First-principles data

crystal; space group; case; theory; remark; result
zinc oxide (ZnO); -; pair made of a Zn interstitial and a N-on-O substitution, charge +2, spin 1/2, about C1 symmetry, nucleus: Zn with 3 O at 1.91 to 2.00 Å and 1 N at 2.20 Å, 2.2 Å from the atom with the most spin; DD-PBE0 on HSE06 geometries; the isotropic part lacks core polarization; "a_iso(⁶⁷Zn) -21.4 MHz; axial hyperfine parameter b(⁶⁷Zn) (where A∥ = a + 2b) 4.71 MHz"
gas-phase reaction Sr(Me-amd)2 → Sr(Me-amd) + Me-amd; -; Me-amd: N,N'-dimethylacetamidinato; a collision-limit estimate on CCSD(T)//PBE0-D3(BJ); "not checked against measurements; the program warned about an electronic state"; "maximum possible log10 k∞ at 200 °C, k∞ in s⁻¹ -26.4; maximum possible log10 k∞ at 300 °C, k∞ in s⁻¹ -18.3; maximum possible log10 k∞ at 400 °C, k∞ in s⁻¹ -12.6"
formation of [Cd(HO₂)₂(H₂O)₄] from [Cd(HO₂)(H₂O)₅]⁺ and HO₂⁻ in aqueous solution with loss of H₂O; -; ligand, in any protonation state: peroxide; ωB97M-V/C-PCM//B3LYP-D4 with no outer waters; "the same calculation in ωB97M-V/SMD missed its lab check; a structure keeps a stray imaginary mode"; base-10 logarithm of the binding constant K at 25 °C 13.0
tantalum (Ta); Im-3m; in tension along [221], other stresses relaxed; r2SCAN; past the first instability in r2SCAN; "lowest normal-mode frequency of a small supercell at tensile strain ε = 22.5% (centre-of-mass translations omitted, negative for an unstable mode) -0.55 THz; lowest normal-mode frequency of a small supercell at tensile strain ε = 25% (centre-of-mass translations omitted, negative for an unstable mode) -1.03 THz; lowest normal-mode frequency of a small supercell at tensile strain ε = 27.5% (centre-of-mass translations omitted, negative for an unstable mode) -1.30 THz"
α-quartz silica; -; Re-on-Si substitution, net spin 4 μB at charge -1 and 3 μB at charge -2, in a metastable form at charge -2; HSE06 + one-dimensional multiphonon theory; "the spin is unsure; one vibration describes it poorly; the repulsion is overstated; depends on where the coupling is taken; such values missed their lab check badly, and real capture can be far faster"; "electron trapping cross-section at 300 K, direct multiphonon mechanism, trap charge -1 before capture 4e-22 cm²; electron trapping cross-section at 450 K, direct multiphonon mechanism, trap charge -1 before capture 3.1e-20 cm²; direct multiphonon rate coefficient for electron capture at T = 300 K into the defect with initial charge q = -1 6.7e-15 cm³/s; Eσ for electron capture near 300 K, initial charge state q = -1 0.32 eV"
amorphous ZrO2 on amorphous Al2O3; -; "Zr atom (bonded to 7 O at 2.06 to 2.45 Å; 2.1 Å from the defect's centre; 0.5 Å into the amorphous ZrO2 from the interface) at an O vacancy (charge +2; 0.6 Å into the amorphous ZrO2 from the interface) in a stack"; r2SCAN ΔSCF on HSE06 geometries; "atoms' shifts narrowly missed their lab check; one small model of the interface; includes a wider rearrangement of the stack"; ΔBE(Zr 3d) vs. the interior mean of defect-free amorphous ZrO₂ 1.21 eV
the aqueous reaction HF + SiF2(CH2SiH3)2 → SiH3(CH3) + SiF3(CH2SiH3); -; undissociated molecules at 1 mol/L in pure water, no explicit solvent; r2SCAN-D4/SMD//B3LYP-D4; "checked against only a few measurements; the continuum hydrates HF too weakly"; free energy of reaction ΔGr (T = 25 °C) -127.4 kJ/mol
slab model of the monoclinic HfO₂ (-111) surface (P21/c, free-standing, 6 cation layers); -; bare, doped with 2 Lu for Hf and 1 O vacancy per 44 Å² cell, dopants in the middle layers; PBEsol on r2SCAN+rVV10 geometries; not checked against measurements; "solution energy (taking up bixbyite Lu2O3 and giving off monoclinic HfO2) 0.701 eV per Lu; magnitude of the change in the vacuum-level step ΔE_vac due to doping 0.09 eV"
the gas-phase reaction AlCp → Al + Cp; -; -; PBE0-D3(BJ); not checked against measurements; "enthalpy of reaction at 298 K 391.4 kJ/mol; ΔS at 298 K and 1 bar 160 J/(mol K)"
F on O's site in amorphous In-Ga oxide (In:Ga = 1:2); -; at an O site originally bonded to Ga at 1.93 Å, Ga at 1.95 Å, Ga at 1.97 Å, In at 2.15 Å; HISS; "a learned potential made the glass; not checked against measurements; one site in one model; may include the glass's own relaxation; the ion has left its site, so it's more like an interstitial near a neutral vacancy"; (+1/-1) CTL below the CBM -0.27 eV
amorphous InGaZnO4 of low density (5.24 g/cm³); -; "In atom (neighbours O at 2.00, 2.04, 2.13 and 2.15 Å; nearest metal Ga at 3.07 Å; 5.13 Å from the defect) at an O vacancy (charge +1; the missing O was bonded to 1 In and 2 Zn; nearest metals Zn at 2.1 Å, Zn at 2.2 Å, In at 2.2 Å, Zn at 3.5 Å and In at 5.0 Å)"; HSE06 on r2SCAN geometries; "a learned potential made the glass; this form is never the stable one in HSE06"; "s-orbital spin population in the atom's PAW sphere 0.004 electrons; α minus β p-electron population in the atom's PAW sphere 0.000 electrons; d component of the site-projected spin magnetisation (PAW sphere) 0.001 electrons"
reaction Al(EtCp)(CH3)2* → Al(CH3)2* + (EtCp)* on Al/Ir-terminated IrAl(110); -; -; optB88-vdW//rev-vdW-DF2; this method puts whole depositions too far uphill; ΔEr (each adsorbed species calculated separately) 0.05 eV